First-principles data

Sn$_{2}$AgCa in Cmcm | r²SCAN | free-carrier plasma frequency 4.61 eV | Fermi-surface rms average of v$_{F}$ 7.64 ×10⁵ m/s | λ × ρ$_{0}$ 19.0 ×10⁻¹⁶ Ω m² | minimum plasma frequency 3.81 eV | maximum plasma frequency 5.11 eV | resistivity–mean free path product along the best axis 16.5 ×10⁻¹⁶ Ω m²
delta-TiU$_{2}$ | r²SCAN | free-carrier plasma frequency 3.90 eV | Fermi-surface rms average of v$_{F}$ 2.73 ×10⁵ m/s | λ × ρ$_{0}$ 9.44 ×10⁻¹⁶ Ω m² | minimum plasma frequency 3.58 eV | maximum plasma frequency 4.47 eV | resistivity–mean free path product along the best axis 7.11 ×10⁻¹⁶ Ω m²
HfIr3 in Pm-3m | r²SCAN | free-carrier plasma frequency 5.93 eV | Fermi-surface rms average of v$_{F}$ 5.53 ×10⁵ m/s | λ × ρ$_{0}$ 8.28 ×10⁻¹⁶ Ω m²
Pd$_{3}$Si in C2/m | r²SCAN | free-carrier plasma frequency 2.31 eV | Fermi-surface rms average of v$_{F}$ 4.55 ×10⁵ m/s | λ × ρ$_{0}$ 44.8 ×10⁻¹⁶ Ω m² | minimum plasma frequency 2.09 eV | maximum plasma frequency 2.49 eV | resistivity–mean free path product along the best axis 41.0 ×10⁻¹⁶ Ω m²
Ir$_{2}$CoCr in Pmm2 | r²SCAN | free-carrier plasma frequency 5.25 eV | Fermi-surface rms average of v$_{F}$ 4.34 ×10⁵ m/s | λ × ρ$_{0}$ 8.18 ×10⁻¹⁶ Ω m² | minimum plasma frequency 4.38 eV | maximum plasma frequency 6.02 eV | resistivity–mean free path product along the best axis 6.46 ×10⁻¹⁶ Ω m²
Al$_{4}$Au$_{2}$Sr$_{3}$ in C2/m | r²SCAN | free-carrier plasma frequency 3.28 eV | Fermi-surface rms average of v$_{F}$ 4.75 ×10⁵ m/s | λ × ρ$_{0}$ 23.8 ×10⁻¹⁶ Ω m² | minimum plasma frequency 2.22 eV | maximum plasma frequency 4.30 eV | resistivity–mean free path product along the best axis 14.7 ×10⁻¹⁶ Ω m²
Rh$_{5}$BaP$_{2}$ in Immm | r²SCAN | free-carrier plasma frequency 3.52 eV | Fermi-surface rms average of v$_{F}$ 4.72 ×10⁵ m/s | λ × ρ$_{0}$ 20.0 ×10⁻¹⁶ Ω m² | minimum plasma frequency 3.09 eV | maximum plasma frequency 3.92 eV | resistivity–mean free path product along the best axis 16.3 ×10⁻¹⁶ Ω m²
Ga$_{2}$Au$_{2}$Mg$_{2}$Sr in R$\bar{3}$m | r²SCAN | free-carrier plasma frequency 5.30 eV | Fermi-surface rms average of v$_{F}$ 7.58 ×10⁵ m/s | λ × ρ$_{0}$ 14.2 ×10⁻¹⁶ Ω m² | minimum plasma frequency 3.94 eV | maximum plasma frequency 5.86 eV | resistivity–mean free path product along the best axis 12.4 ×10⁻¹⁶ Ω m²
SnNiHo in P$\bar{6}$2m | r²SCAN | free-carrier plasma frequency 2.96 eV | Fermi-surface rms average of v$_{F}$ 4.30 ×10⁵ m/s | λ × ρ$_{0}$ 24.8 ×10⁻¹⁶ Ω m² | minimum plasma frequency 2.47 eV | maximum plasma frequency 3.74 eV | resistivity–mean free path product along the best axis 14.7 ×10⁻¹⁶ Ω m²
Nb3Ru4Cu in I4/mmm | r²SCAN | free-carrier plasma frequency 2.73 eV | Fermi-surface rms average of v$_{F}$ 3.69 ×10⁵ m/s | λ × ρ$_{0}$ 29.1 ×10⁻¹⁶ Ω m² | minimum plasma frequency 2.70 eV | maximum plasma frequency 2.77 eV | resistivity–mean free path product along the best axis 28.7 ×10⁻¹⁶ Ω m²
Sc2GeSb in Cmcm | r²SCAN | free-carrier plasma frequency 2.56 eV | Fermi-surface rms average of v$_{F}$ 4.21 ×10⁵ m/s | λ × ρ$_{0}$ 32.7 ×10⁻¹⁶ Ω m² | minimum plasma frequency 1.60 eV | maximum plasma frequency 3.46 eV | resistivity–mean free path product along the best axis 17.3 ×10⁻¹⁶ Ω m²
AlCoTa$_{4}$ in P4/mcc | r²SCAN | free-carrier plasma frequency 2.64 eV | Fermi-surface rms average of v$_{F}$ 2.18 ×10⁵ m/s | λ × ρ$_{0}$ 17.2 ×10⁻¹⁶ Ω m² | minimum plasma frequency 2.54 eV | maximum plasma frequency 2.83 eV | resistivity–mean free path product along the best axis 15.5 ×10⁻¹⁶ Ω m²
Zr6CoPd2 in P-62m | r²SCAN | free-carrier plasma frequency 2.94 eV | Fermi-surface rms average of v$_{F}$ 2.92 ×10⁵ m/s | λ × ρ$_{0}$ 17.8 ×10⁻¹⁶ Ω m² | minimum plasma frequency 2.17 eV | maximum plasma frequency 4.08 eV | resistivity–mean free path product along the best axis 9.63 ×10⁻¹⁶ Ω m²
Mg2Rh2Ge in Immm | r²SCAN | free-carrier plasma frequency 5.81 eV | Fermi-surface rms average of v$_{F}$ 7.30 ×10⁵ m/s | λ × ρ$_{0}$ 11.3 ×10⁻¹⁶ Ω m² | minimum plasma frequency 4.54 eV | maximum plasma frequency 7.59 eV | resistivity–mean free path product along the best axis 7.37 ×10⁻¹⁶ Ω m²
Sn$_{3}$IrNb$_{12}$ in Pmmm | r²SCAN | free-carrier plasma frequency 2.28 eV | Fermi-surface rms average of v$_{F}$ 2.09 ×10⁵ m/s | λ × ρ$_{0}$ 21.8 ×10⁻¹⁶ Ω m² | minimum plasma frequency 2.07 eV | maximum plasma frequency 2.47 eV | resistivity–mean free path product along the best axis 18.6 ×10⁻¹⁶ Ω m²
Sn$_{3}$GaZn$_{4}$Ba$_{2}$ in P$\bar{4}$m2 | r²SCAN | free-carrier plasma frequency 3.77 eV | Fermi-surface rms average of v$_{F}$ 6.92 ×10⁵ m/s | λ × ρ$_{0}$ 26.8 ×10⁻¹⁶ Ω m² | minimum plasma frequency 2.00 eV | maximum plasma frequency 4.40 eV | resistivity–mean free path product along the best axis 20.7 ×10⁻¹⁶ Ω m²